breaking of the Si-N bond in a cluster model of SiCN, Si(OH)₃-NHCH₃, on reaction with OH⁻ in the aqueous phase, 3 additional explicit water molecules, 1 M etchant, associative mechanism
functional: LC-ωPBE-D3(BJ)/SMD//B3LYP-D4
remark: this method missed its lab check
Gibbs energy change ΔG for forming the prereaction complex from the separated reactants at 25 °C: 2.1 kJ/mol
activation free energy ΔG‡ from the isolated reactants to TS1 at 25 °C (H transfer with formation of the Si-O bond): 49.6 kJ/mol
ΔG of the first intermediate (adduct) vs. separated reactants at 25 °C: 29.9 kJ/mol
ΔG(separated reactants → TS2) at 25 °C (H transfer): 33.7 kJ/mol
Gibbs energy ΔG of the 2nd intermediate (addition complex) relative to the infinitely separated reactants at 25 °C: 6.8 kJ/mol
Gibbs free energy of the third intermediate (adduct) relative to the separated reactants at 25 °C: -11.6 kJ/mol